Calculated properties

| Crystal | Symmetry | Functional | Remark | Result | measured |
|---|---|---|---|---|---|
| Ca<sub>3</sub>Se<sub>2</sub>S | Immm, No. 71 | hybrid DFT (HSE06) | - | optical dielectric constant 4.82; refractive index 2.20; double refraction 0.002; R (below E<sub>g</sub>) 0.140; α<sub>el</sub> 19.9 Å³ per formula unit | - |
| AgBi(SO<sub>4</sub>)<sub>2</sub> | R-3, No. 148 | DFT (r2SCAN) | has imaginary modes | optical dielectric constant 3.47; refractive index 1.86; double refraction 0.020; R (below E<sub>g</sub>) 0.091; α<sub>el</sub> 16.8 Å³ per formula unit; max. polar LO freq. 1279 cm⁻¹ | - |
| RbF·H<sub>2</sub>O | Pnma, No. 62 | hybrid DFT (HSE06) | - | optical dielectric constant 1.97; refractive index 1.40; double refraction 0.029; R (below E<sub>g</sub>) 0.028; α<sub>el</sub> 4.03 Å³ per formula unit | - |
| Ta<sub>3</sub>O<sub>6</sub>N | Cm, No. 8 | hybrid DFT (HSE06) | - | optical dielectric constant 4.79; refractive index 2.19; double refraction 0.013; R (below E<sub>g</sub>) 0.139; α<sub>el</sub> 18.3 Å³ per formula unit | - |
| Ag2InBS4 | I-4 | hybrid DFT (HSE06) | - | optical dielectric constant 6.22; refractive index 2.49; double refraction 0.034; R (below E<sub>g</sub>) 0.183; α<sub>el</sub> 24.5 Å³ per formula unit | - |
| α-Cr<sub>2</sub>O<sub>3</sub> | - | PBEsol+U | - | optical dielectric constant 6.67; ionic permittivity 4.51; refractive index 2.58; double refraction 0.070; R (below E<sub>g</sub>) 0.195; α<sub>el</sub> 7.53 Å³ per formula unit | electronic permittivity 6.5 (from n squared), refractive index 2.5 (at 671 nm) |
| Tl<sub>2</sub>CO<sub>3</sub> | C2/m, No. 12 | hybrid DFT (HSE06) | - | optical dielectric constant 4.30; refractive index 2.07; double refraction 0.217; R (below E<sub>g</sub>) 0.122; α<sub>el</sub> 12.8 Å³ per formula unit | - |
| Ag<sub>2</sub>Zn(SCN)<sub>4</sub> | C2/c, No. 15 | DFT (r2SCAN) | - | optical dielectric constant 3.38; ionic permittivity 1.57; refractive index 1.84; double refraction 0.245; R (below E<sub>g</sub>) 0.087; α<sub>el</sub> 32.0 Å³ per formula unit | - |
| Ba<sub>3</sub>Mo<sub>2</sub>O<sub>2</sub>(PO<sub>4</sub>)<sub>4</sub> | P-1, No. 2 | hybrid DFT (HSE06) | - | optical dielectric constant 3.03; refractive index 1.74; double refraction 0.045; R (below E<sub>g</sub>) 0.073; α<sub>el</sub> 37.8 Å³ per formula unit | - |
| CaMg2BiP | P3m1 | hybrid DFT (HSE06) | - | optical dielectric constant 8.83; refractive index 2.97; double refraction 0.043; R (below E<sub>g</sub>) 0.247; α<sub>el</sub> 21.9 Å³ per formula unit | - |
| MgZn<sub>3</sub>O<sub>4</sub> | Cm, No. 8 | hybrid DFT (HSE06) | - | optical dielectric constant 3.47; refractive index 1.86; double refraction 0.016; R (below E<sub>g</sub>) 0.091; α<sub>el</sub> 10.2 Å³ per formula unit | - |
| BiGaTe | Cm | hybrid DFT (HSE06) | - | optical dielectric constant 9.52; refractive index 3.09; double refraction 0.475; R (below E<sub>g</sub>) 0.261; α<sub>el</sub> 18.5 Å³ per formula unit | - |
| BaAs<sub>2</sub>O<sub>6</sub> | C2/c, No. 15 | DFT (r2SCAN) | - | optical dielectric constant 3.17; ionic permittivity 6.44; refractive index 1.78; double refraction 0.134; R (below E<sub>g</sub>) 0.079; α<sub>el</sub> 12.9 Å³ per formula unit | - |
| Ba2HoTaO6 | Fm-3m | hybrid DFT (HSE06) | - | optical dielectric constant 4.07; refractive index 2.02; double refraction 0.000; R (below E<sub>g</sub>) 0.114; α<sub>el</sub> 18.1 Å³ per formula unit | - |
| crednerite CuMnO<sub>2</sub> | - | hybrid DFT (HSE06) | - | optical dielectric constant 5.80; refractive index 2.41; double refraction 0.505; R (below E<sub>g</sub>) 0.171; α<sub>el</sub> 6.80 Å³ per formula unit | - |
| CaBi(BO<sub>3</sub>)<sub>2</sub> | R-3, No. 148 | hybrid DFT (HSE06) | - | optical dielectric constant 4.25; refractive index 2.06; double refraction 0.358; R (below E<sub>g</sub>) 0.120; α<sub>el</sub> 15.1 Å³ per formula unit | - |